First-principles data

Task: estimate the r2SCAN+rVV10 result for interstitial H in Ge4Se3S [P-1] (an ordered alloy).
Answer: Q_Bader(H), q = +1 -0.26 e and Q_Bader(H), q = -1 -0.41 e